[rev-vdW-DF2] reaction Al(CH3)(Cp)* → Al(Cp)* + CH3* on Al/Co-terminated CoAl(110) (remark: this method puts whole depositions too far uphill): reaction energy with each species adsorbed separately = 0.29 eV
[rev-vdW-DF2] CHCHC* → CCHC* + H* on Rh(211) (remark: not checked against measurements): reaction energy with each species adsorbed separately = 0.36 eV
[r²SCAN+rVV10//rev-vdW-DF2] reaction W((CH3)3CN)2(N(CH3)2)2* → W((CH3)3CN)2(N(CH3)2)* + N(CH3)2* on W(110) (remark: this method puts whole depositions too far uphill): reaction energy with each species adsorbed separately = -1.11 eV
[HSE06-D3(BJ)//r²SCAN+rVV10] otherwise bare Si(001)-(2×1) strained +1.5% in plane, reaction H* + H* → H2(g) (recombinative desorption) at neighbouring atoms of two dimers in one row (Si-H and Si-H), surface supercell of 2.44 nm² (remark: not checked against measurements; a bare dimer is flat rather than buckled in some state; on this stretched face a flat dimer may be lower): reaction energy to the separated products = 1.93 eV, energy of reaction to the adsorbed products (desorption not included) = 2.05 eV, energy required to desorb the gaseous product = -0.12 eV
[RPBE//rev-vdW-DF2] the reaction CHNH2* → NH2* + CH* on Ir(111) precovered with 9.7 F per nm², 1.03 nm² cell (remark: not checked against measurements): reaction energy with each species adsorbed separately = 0.39 eV
[rev-vdW-DF2] cyclo[C(CHCH2)CHCHCHCHCH]* + O* → cyclo[C(CHCH)CHCHCHCHCH]* + OH* on Ru(10-11) (remark: not checked against measurements): reaction energy with each species adsorbed separately = 0.38 eV
[r²SCAN+rVV10] Si32C16O48H32 model of organosilicate glass (SiCOH) in which one bridge in four is CH2, reaction Si-C + HCl → Si-Cl + H-C of one molecule with one Si-C bond, site-averaged over 3 representative bonds (remark: this method missed its lab check on reaction energies; the glass is a bond-switching model): reaction energy ΔE referenced to the isolated molecule and the bare glass, negative if favorable = 0.21 eV
[r²SCAN+rVV10] AlN(0001) with 3/4 ML NH2 and 1/4 ML NH3 on the top-layer Al atoms, reaction N-H* + Hf(NMe2)4 → N-Hf(NMe2)3* + HNMe2 (Hf(NMe2)4 = tetrakis(dimethylamido)hafnium), supercell area of 1.00 nm² (remark: not checked against measurements; includes a surface proton's move; the gaseous product is hardly bound there; the polar slab has an unscreened field): reaction energy from the separated reactants to the adsorbed products = -0.15 eV
[HSE06-D3(BJ)//r²SCAN+rVV10] amorphous MoO3 slab with a surface OH density of 4.1 per nm², modeling the native oxide on molybdenum, reaction [C6H6N]* + Hf(NMe2)4 → NMe2* + [C6H6N]Hf(NMe2)3 (Hf(NMe2)4 = tetrakis(dimethylamido)hafnium) at a full inhibitor layer of aniline (bound by aniline + OH* → C6H6N* + H2O; 2.7 per nm²), supercell area of 1.46 nm² (remark: not checked against measurements; a structure isn't fully relaxed; one patch of a glass that a learned potential made): reaction energy from the separated reactants to the adsorbed products = -1.21 eV
[r²SCAN+rVV10//rev-vdW-DF2] H loss from CH3CHCH* to give CH3CCH* and H* on the Si-terminated (10-11) facet of hexagonal-phase MoSi2 (remark: not checked against measurements): reaction energy with each species adsorbed separately = -0.28 eV
[rev-vdW-DF2] reaction N2* → 2 N* on Si/Ti-terminated C54-TiSi2(131) (axes a < b < c) (remark: not checked against measurements): reaction energy with each species adsorbed separately = -2.43 eV
[rev-vdW-DF2] H elimination from cyclo[CCH2CH2CHCHCH2CH2CH]* to give cyclo[CCH2CHCHCHCH2CH2CH]* + H* on the Si-terminated (011) face of IrSi (b < a < c) (remark: not checked against measurements): reaction energy with each species adsorbed separately = 0.04 eV
[r²SCAN+rVV10] Cu2O(100) with 5.6 bridging OH/nm² (model of native copper oxide), reaction O-H* + SiMe3(NMe2) → O-SiMe3* + HNMe2 (SiMe3(NMe2) = (dimethylamino)trimethylsilane), supercell area of 1.43 nm² (remark: not checked against measurements): reaction energy from the separated reactants to the adsorbed products = -1.77 eV, reaction energy from the separated reactants to the separated products = -1.06 eV, energy of desorption of the volatile product = 0.71 eV
[rev-vdW-DF2] the reaction H2O* + I* → HI* + OH* on Al/Ir-terminated IrAl(110) (remark: not checked against measurements): reaction energy with each species adsorbed separately = 1.20 eV
[r²SCAN+rVV10] glassy phosphosilicate network of composition Si32P4O74 with 0.125 P atoms per Si, reaction P-O + H2O → P-OH + H-O of one molecule with one P-O bond, for one 1.56 Å P–O bond chosen for a low-energy transition state, attacked P bonded to 4 O, leaving O bonded to 1 P and 1 Si with a bond angle of 153° (remark: this method missed its lab check on reaction energies; the glass is a bond-switching model): reaction energy ΔE referenced to the isolated molecule and the bare glass, negative if favorable = -0.19 eV
[rev-vdW-DF2] the reaction CH3CH2CH2* → CH3CH2CH* + H* on Al-terminated RuAl(100) (remark: not checked against measurements): reaction energy with each species adsorbed separately = 0.79 eV
[rev-vdW-DF2//r²SCAN+rVV10] hydroxylated monoclinic ZrO2(-111), with 4.5 bridging OH per nm², reaction O-H* + HfCl4 → O-HfCl3* + HCl at a full inhibitor layer of aniline (bound by aniline + OH* → C6H6N* + H2O; 2.3 per nm²), less one molecule per cell,, 1.33 nm² cell (remark: not checked against measurements; the separated products may be too high): reaction energy from the separated reactants to the separated products = -1.49 eV
[ωB97M-V//r²SCAN+rVV10] amorphous SiO2 with 4.1 OH per nm², reaction [C2H3O2]* + Mo(NtBu)2(NMe2)2 → NMe2* + [C2H3O2]Mo(NtBu)2(NMe2) (Mo(NtBu)2(NMe2)2 = bis(tert-butylimido)bis(dimethylamido)molybdenum) at a full inhibitor layer of acetic acid (bound by AcOH + OH* → C2H3O2* + H2O; 3.4 per nm²), 1.45 nm² cell (remark: not checked against measurements; one patch of a glass that a learned potential made; the slab has a lower form): reaction energy from the separated reactants to the adsorbed products = -0.96 eV, reaction energy from the separated reactants to the separated products = 0.14 eV
[rev-vdW-DF2] reaction between the adsorbates Ti(N(CH3)2)2Cl2 and AlCl2 that leaves Ti(N(CH3)2)2Cl and AlCl3 bound to the aluminum-terminated (110) face of Al3Ti (remark: this method puts whole depositions too far uphill): reaction energy with each species adsorbed separately = -0.05 eV
[HSE06-D3(BJ)//r²SCAN+rVV10] clean Si(001)-(2×1) surface, reaction Al (second layer) + Si (top layer) → Al (top layer) + Si (second layer) (direct exchange between the top two layers; the two bonded atoms swap places directly, with no adatom or vacancy to help), surface supercell of 2.36 nm² (remark: not checked against measurements; its electronic state is in doubt): reaction energy ΔE = -0.38 eV, ΔE to the best-site product found = -0.59 eV
[rev-vdW-DF2] reaction cyclo[CCHCHCHCH]* → CHCHCHCCH* on Si-terminated MnP-type RhSi(011) (axes b < a < c) (remark: not checked against measurements): reaction energy with each species adsorbed separately = 0.63 eV
[optB88-vdW//rev-vdW-DF2] the reaction HCl* → Cl* + H* on Ni/Si-terminated NiSi(111) precovered with 3.5 Cl per nm², 1.16 nm² cell (remark: not checked against measurements; the layer rearranges into a higher form than its reference, and a lower one may exist): reaction energy with each species adsorbed separately = -0.86 eV
[optB88-vdW//rev-vdW-DF2] the reaction HCOOH* → HCO* + OH* on Mo(110) precovered with 5.3 Br per nm², 1.12 nm² cell (remark: not checked against measurements; the layer rearranges into a higher form than its reference, and a lower one may exist): reaction energy with each species adsorbed separately = -1.38 eV
[r²SCAN on r²SCAN+rVV10 geometries] FSG (SiOF) with 7 at.% F (modeled as Si36F8O68), reaction Si-O + NH3 → Si-NH2 + H-O of one molecule with one Si-O bond, attack on Si bonded to 4 O, cleaving one typical 1.62 Å bond to O that bridges 2 Si at 142° (remark: the same calculation in r2SCAN+rVV10 missed its lab check on reaction energies; the glass is a bond-switching model): reaction energy ΔE referenced to the isolated molecule and the bare glass, negative if favorable = 1.07 eV
[RPBE//rev-vdW-DF2] reaction NH3* + F* → NH2* + HF* on the Al/Rh-terminated RhAl(110) surface (remark: not checked against measurements): reaction energy with each species adsorbed separately = 0.95 eV
[RPBE//r²SCAN+rVV10] bare amorphous HfO2 surface, etch step F2(g) → 2 F (together on 1 Hf) (F2 breaking its F-F bond), cell area 1.19 nm² (remark: not checked against measurements; one patch of a glass that a learned potential made): energy change from the separated reactants to the product = -3.01 eV
[RPBE//rev-vdW-DF2] AlH(CH3)2* + TiF4* -> AlH(CH3)2F* + TiF3* on γ-TiAl(110) with Al termination (remark: this method puts whole depositions too far uphill; may include the slab's own magnetism): reaction energy with each species adsorbed separately = 0.19 eV
[optB88-vdW//r²SCAN+rVV10] amorphous Si3N4 with surface densities of 4.3 NH2 and 4.3 NH per nm², reaction Ru(tmm)(CO)3 → Ru(tmm)(CO)2* + CO (Ru(tmm)(CO)3 = tricarbonyl(trimethylenemethane)ruthenium) at a full inhibitor layer of HCOOH (bound by HCOOH + NH2* → CHO2* + NH3; 4.3 per nm²), less one molecule per cell,, supercell area of 1.16 nm² (remark: not checked against measurements; its edge-sharing tetrahedra may be unusually reactive; one patch of a glass that a learned potential made; the separated products may be too high; the slab has a lower form): reaction energy from the separated reactants to the separated products = 0.70 eV
[rev-vdW-DF2] decomposition of adsorbed CH2C(C)CH2 to adsorbed CH2CC and CH2 over the Mo/N-terminated (001) surface of β-Mo2N (remark: not checked against measurements; the program warned about an electronic state): reaction energy with each species adsorbed separately = 0.30 eV
[RPBE//r²SCAN+rVV10] bare (10-10)-oriented GaN substrate, etch step *NH2 + *NH → *N + NH3(g) (NH3 forming from NH2 and a neighbouring NH; once the site has reacted with 3 HCl), in-plane cell area of 0.99 nm² (remark: not checked against measurements; may include halogens' moves to other cations; other bonds change too; the initial surface may have a lower form): reaction energy (to the separated products, at the best site found) = 2.39 eV
[optB88-vdW//rev-vdW-DF2] TaN(10-11) surface reaction Ta(NH)F* → Ta(NH)* + F* (ε phase, N-terminated slab) (remark: this method puts whole depositions too far uphill): reaction energy with each species adsorbed separately = 0.30 eV
[ωB97M-V//r²SCAN+rVV10] a-Al2O3 slab with 7.2 surface OH per nm², reaction O-H* + Ru(EtCp)2 → O-Ru(EtCp)* + EtCpH (Ru(EtCp)2 = bis(ethylcyclopentadienyl)ruthenium) at a full inhibitor layer of (dimethylamino)trimethylsilane (bound by SiMe3(NMe2) + H* → SiC3H9* + C2H7N; 2.7 per nm²), supercell area of 1.11 nm² (remark: not checked against measurements; one patch of a glass that a learned potential made; the slab has a lower form): reaction energy from the separated reactants to the separated products = 1.85 eV